DFT results

CHGNet 0.3.0 (machine-learned potential) predicts that rock-salt ScAs [Fm-3m] has a Hill-averaged shear modulus G_H of 24.94 GPa, an aggregate Young's modulus Y (VRH) of 67.63 GPa, an elastic stiffness constant C11 of 123.9 GPa, an elastic stiffness constant C12 of 55.48 GPa, an elastic stiffness constant C44 of 20.14 GPa and a Poisson's ratio ν_H in the Hill approximation of 0.356.
HSE06@PBE gives BeZnS₂ [R3m] (+1.5% axial strain along [0001] at fixed cross-section) a theoretical E_gap of 3.9 eV.